Calculated properties

Na2PbCl6 (space group P-3m1); PET-OMat-S (machine-learned potential) (remark: without LO-TO splitting); highest Γ-point phonon frequency: 255 cm-1
TaNi6Sn (space group P4/mmm); HSE; bulk modulus B: 205 GPa